Q: What does GGA-PBEsol give for SrCaHf₂N₄ [P4mm, tetragonal] ((001) biaxial strain, ε = +0.8%)?
A: The calculated lowest direct bandgap is 1.458 eV.

Task: estimate the MACE-MPA-0 (machine-learned potential) result for Hg3Mn3Se4Te2 [P3m1] (remark: not the ground state).
Answer: GH 12.81 GPa, Hill-averaged Young's modulus 34.66 GPa, C11 59.96 GPa, C12 31.19 GPa, C13 26.67 GPa and C33 64.51 GPa